Calculated properties

1. an adlayer of CH on Al/Cu-terminated θ-CuAl2(101), 1.41 nm² cell: optB88-vdW//rev-vdW-DF2 (remark: not checked against measurements) E_form per adsorbate (mean, 0.7 nm⁻², reference states CH4(g), H2(g)) 1.58 eV, E_form per adsorbate (mean, 2.1 nm⁻², reference states CH4(g), H2(g)) 1.51 eV
2. HfO2/SiO2 gate stack on Si0.75Ge0.25(001) biaxially strained to Si, Ge atom (bonded to 2 Si at 2.33 to 2.35 Å, 1 Ge at 2.42 Å and 1 Sb at 2.60 Å; bonded to the added Sb; 1.9 Å into the Si0.75Ge0.25 from the Si0.75Ge0.25/SiO2 interface at the channel's lower face) at a Si dangling bond (backed by two Ge and one Si) with Sb in place of the Si (charge 0; 0.2 Å into the Si0.75Ge0.25 from the Si0.75Ge0.25/SiO2 interface at the channel's lower face) in a stack: HSE06 ΔSCF (remark: atoms' shifts narrowly missed their lab check; one small model of the interface; the alloy is an ordered stand-in) Ge 2p chemical shift relative to the same atom in the absence of the defect 0.07 eV
3. hydroxylated wurtzite ZnO(10-10), with 3.0 terminal OH, 3.0 bridging OH and 3.0 H2O per nm², reaction O-H* + SiH(NMe2)3 → O-SiH(NMe2)2* + HNMe2 (first ligand exchange), 1.34 nm² cell: RPBE//r2SCAN+rVV10 (remark: r2SCAN+rVV10 missed its lab check on barriers; a higher saddle may lie on the way; a lower path may exist; the path ends above the lowest product, and the step's own rise may be far lower) overall kinetic barrier for reaction and desorption (largest cumulative climb between any state and a later one) 1.91 eV
4. silicon, defect pair of substitutional Au and substitutional Bi, net magnetization 0 μB (q = 0), 1 μB (q = -1): HSE06 (remark: the spin is unsure; such values missed their lab check) structural relaxation energy of the q = 0 state from the atomic positions of the q = -1 state 0.11 eV, Huang–Rhys factor in charge state 0, starting from the geometry of charge state -1 8.3, 1D effective phonon energy ħΩ, charge 0, 0/-1 CCD 13 meV, structural relaxation energy of the q = -1 state from the atomic positions of the q = 0 state 0.11 eV, Huang–Rhys factor in charge state -1, starting from the geometry of charge state 0 8.7, 1D effective phonon energy ħΩ, charge -1, 0/-1 CCD 13 meV
5. clean InAs(110) surface, etch step (*As)2(*AsH)InF → the surface without it + InF(g) (InF leaving; once the site has reacted with 1 HF), surface area of 1.57 nm² per cell: r2SCAN+rVV10 (remark: it's only for a move to another site; the saddle may be that of another motion) length of the shortest of 3 scissile In-As bonds in the transition-state geometry 2.89 angstrom, In–As separation at the saddle point (longest of 3 bonds broken in the reaction) 4.51 angstrom, lower bound on the magnitude of the transition-state imaginary frequency 50 cm^-1
6. amorphous InGaZnO4 with 6.9 OH/nm², band of the Ga-O stretch of OH bonded to Ga and Hf (mixed with the Hf-O stretch of OH bonded to Ga and Hf; one mode per cell) at the reacting site after the step O-HfCl3* + H2O → O-HfCl2(OH)* + HCl (earlier: HfCl4 binds at O-H and loses Cl as HCl), in-plane cell area of 1.2 nm²: PBEsol (remark: not checked against measurements; one small patch, and a learned potential made the glass; other bonds also changed, which the equation doesn't show; the product may have lower forms; less sure, as it couples to atoms that were held; rough, from few k-points) in-plane IR intensity per cell (x + y) 28 km/mol
7. BP (F-43m) at 3.12% Mg occupancy of the B site (1.3×10²¹ Mg atoms per cm³), non-SOC calculation, ordered array of neutral impurities, host at its undoped r2SCAN lattice constants: r2SCAN (remark: not checked against measurements; its carriers are neither clearly free nor bound; the valence band edge is ill-defined) computed average energy of the dopant-induced band in the gap above E_v 0.08 eV, computed minimum energy E_min of the impurity-derived gap states (vs. VBM) -0.10 eV, computed upper edge of the dopant-induced band in the gap with respect to the valence-band maximum 0.34 eV, electron filling of the in-gap dopant band 60 %, Mg contribution to the impurity band in the band gap 3 %, contribution from the neighbours of Mg to the impurity band in the band gap 29 %
8. [Co(C2H3O2)(OH)(H2O)4]⁺(aq), octahedral, singlet, ligand bound by 1 carboxyl O; ligand, in any protonation state: acetate: ωB97M-V/SMD//B3LYP-D4 with no outer waters Wiberg bond index (WBI) for Co–O(carboxyl) 0.42, WBO(Co–OH) 0.60, minimum Co–water Wiberg bond order 0.23, greatest Co–O_w Wiberg index among the water ligands 0.38
9. vitreous ZnSnO3, reaction Zn-O + NH3 → Zn-NH2 + H-O of one molecule with one Zn-O bond, for a representative 1.91 Å bond between the Zn under attack (bound to 4 O) and the leaving-group O (bound to 2 Zn and 1 Sn, at 103° and 117° to the bond): r2SCAN+rVV10 (remark: barely checked against measurements; a learned potential made the glass; other bonds change too; probably about 0.2 eV too low, to judge by coupled cluster on molecules; the search is unsure in glasses with a metal; next to no barrier is left with zero-point energy) activation energy E_a from the lowest-energy pre-reaction state at the bond 0.10 eV
10. α-aluminum oxide, defect pair of a F atom occupying an O lattice site and a Zn atom occupying an Al lattice site, lowest-energy configuration for each charge state: HSE06 (remark: the supercell may bias an open shell's anisotropy; not checked against measurements) biaxial strain coefficient of the formation energy ((001) plane, tensile strain positive) in charge state +1, Fermi energy at the valence-band maximum -115 meV/%, dE_f/dε for uniaxial stress ∥ [100] (ε > 0 in tension, q = +1, E_F = E_VBM, min. over orientations) -69 meV/%, formation energy change per unit tensile strain under [100] uniaxial stress, highest value over orientations, q = +1, E_F at the valence band maximum -16 meV/%
11. cubic ordered Ga0.25Al0.75P (space group No. 215), Pt interstitial defect, ordered alloy: HSE06 (remark: a lower state may be missing; spin-orbit coupling matters here, and is left out; less sure for a partly filled d or f shell; a charge may not be stable; this method missed its lab check) charge-state transition level (2+/+) referenced to the VBM 0.07 eV, charge-state transition level (2+/+) under the CBM 2.23 eV
12. SiF4 adsorbed on bare Ta(110), coverage 0.81 per nm², intact: r2SCAN+rVV10 (remark: this method missed its lab check; at best metastable, as a reacted form is lower in r2SCAN+rVV10) adsorption energy, defined as E(adsorbate/surface) − E(surface) − E(free adsorbate) -0.98 eV
13. aluminum arsenide, defect pair of a Be atom occupying an Al lattice site and an O atom occupying an As lattice site, charge 0, atom: O with 3 Al at 1.92 Å, part of the defect: HSE06 ΔSCF on r2SCAN geometries (remark: such values missed their lab check; one k-point can split like atoms by about 0.3 eV) O 1s XPS chemical shift vs. O on the As site (q = +1) -0.28 eV
14. adsorbate-free Pd(111), surface Pd atom (bonded to H and 9 Pd, and to Si of the adsorbate; 0.1 Å above the adsorbate-free surface's top heavy atom) beside reacted SiH(NMe2)3 (split into C6H18N3Si (on Pd) and H (on Pd)), surface concentration Γ = 0.95 nm⁻²: PBEsol ΔSCF on r2SCAN+rVV10 geometries (remark: its lab check passed, but had no case like this; other products may be lower) Pd 3d5/2 binding energy (referenced to the Fermi level, calibrated to one measured line) 335.96 eV, Pd 3d5/2 chemical shift referenced to the substrate's own Pd 3d5/2 line 0.88 eV
15. organosilica glass (SiCOH) with equimolar CH3 and Si (model composition Si22C22O33H66), reaction Si-CH3 + CH3OH → Si-OCH3 + CH4 of one molecule with one Si-CH3 bond, site selected as typical, Si–C distance 1.84 Å, first shell of 3 O and 1 C for the attacked Si, 3 H and 1 Si for the leaving C, Si–C–neighbor angles 110°, 111°, 112°: transition-state theory on r2SCAN+rVV10 (remark: not checked against measurements; the glass is a bond-switching model; no tunnelling or back reaction) log10 prefactor (s⁻¹, incl. ZPE term, 25 °C) 14.2, lg k at 400 °C (rate constant k in s⁻¹, reactant molecule already beside the bond) -0.7, reaction rate per bond at 400 °C in equilibrium with a gas reservoir at 1 bar (log10 of the value in s⁻¹) -9.2, log10 prefactor (s⁻¹, incl. ZPE term, 400 °C) 13.1, lg k at 900 °C (rate constant k in s⁻¹, reactant molecule already beside the bond) 4.9, reaction rate per bond at 900 °C in equilibrium with a gas reservoir at 1 bar (log10 of the value in s⁻¹) -3.3
16. cyclo[CH(SiCl)CHCHCHCH]/Mo5Si3(110) adsorption system (Si-terminated surface): rev-vdW-DF2 shortest Si(adsorbate)–Si(surface) bond length 2.45 angstrom, minimum bond length from adsorbed-species silicon to surface molybdenum 2.48 angstrom, minimum bond length from adsorbed-species carbon to surface silicon 1.93 angstrom, Cl–Si bond length in the adsorbate 2.10 angstrom, Si–C bond length in the adsorbate 1.92 angstrom, longest C-C bond length in the adsorbate 1.56 angstrom
17. W-doped anatase TiO2 (I41/amd) with 3.12% of the Ti sites substituted (9.1×10²⁰ cm⁻³), non-SOC calculation, ordered array of neutral impurities, host at its undoped r2SCAN lattice constants: LAK on r2SCAN geometries (remark: not checked against measurements) rigid-band Fermi level above the CBM of the pristine host at the same electron density 0.437 eV, DOS at the Fermi level in the rigid-band approximation (undoped host, same electron density) 8.8e+21 per eV per cm³
18. rhombohedral LAO, H interstitial defect, C_i configuration in charge state -1: r2SCAN H–La separation averaged over 2 neighbours of the defect's hydrogen atom (80-site supercell, single-k-point sampling) 1.932 angstrom, total spin moment m_spin 0 μB
19. gaseous RuCp(SiH3)(CO)2, name: dicarbonyl(cyclopentadienyl)(silyl)ruthenium: G0W0@ωB97X-D3(BJ)//ωB97X-D3(BJ) (remark: not checked against measurements) electron binding energy of occupied level 19, numbered downward from the highest with degenerate levels taken together 18.8 eV, electron binding energy of occupied level 20, numbered downward from the highest with degenerate levels taken together 23.3 eV, electron binding energy of occupied level 21, numbered downward from the highest with degenerate levels taken together 27.7 eV, electron binding energy of occupied level 22, numbered downward from the highest with degenerate levels taken together 34.2 eV
20. free-standing (100) slab of polar orthorhombic (Pca21) HfO2 with 6 cation layers, polar axis: c, adsorbed NH3: 2 per face, cell area: 25 Å²: r2SCAN on r2SCAN+rVV10 geometries (remark: not checked against measurements; the bare film is only metastable; it may have no barrier to the lower form; only metastable) E_ads per NH3 on the clean slab (negative if exothermic) -0.903 eV
21. reaction Co(acac)2* → Co(CH3C(O)CHC(CH2)O)(acac)* + H* on Al/Co-terminated CoAl(110), acac: acetylacetonate: rev-vdW-DF2 (remark: the program warned about an electronic state) C-H bond length in the transition state (breaking bond) 1.52 angstrom, magnitude of the TS imaginary frequency with the slab atoms held fixed 1005 cm^-1, Q_ads^TS (Bader, net) -3.02 e, ZPVE correction to the forward barrier height -0.18 eV
22. tetragonal zirconium silicate (space group No. 141), In diffusing interstitially, path: the lowest for long-range travel along one line, charge +3: r2SCAN (remark: a rival form or path lies close; not checked against measurements) E_m(ΔV/V_0 = -1.5%, hydrostatic strain) 0.210 eV, E_m(ΔV/V_0 = +1.5%, hydrostatic strain) 0.210 eV, hopping barrier for (001) biaxial strain of -2% 0.658 eV, migration energy at -1% strain under uniaxial stress along [100] 0.319 eV, migration energy at +1% strain under uniaxial stress along [100] 0.094 eV
23. clean c-TaN(100) substrate, distorted, after HfI4 adsorption, adsorbed as the whole molecule, 0.65 per square nanometre: r2SCAN+rVV10 (remark: this method missed its lab check; distant slab atoms move, so it may depend on the cell's size; the thin slab distorts; the surface is metastable, as it has a lower form) adsorption energy, defined as E(adsorbate/surface) − E(surface) − E(free adsorbate) -4.54 eV
24. shorted capacitor of wurtzite Al0.67Sc0.33N (0001) between a platinum (111) bottom electrode and a palladium (111) top electrode, 8 cation planes thick, ordered alloy with zigzag chains of the rarer cation, fcc Pt and fcc Pd strained to fit the film, abrupt single-domain model: PBEsol with a finer k-mesh on r2SCAN+rVV10 geometries (remark: not checked against measurements) energy difference between polarization states (up minus down) 0.11 J m⁻²